First-principles data

We ran r2SCAN+U on Pb8Ti8O23 in Pm and found that its elastic constant C46 is -21.1 GPa.